Computed values

Task: estimate the r2SCAN+SOC result for monoclinic Y6C3Se2S (C2/m).
Answer: volume 19.8 Å³/atom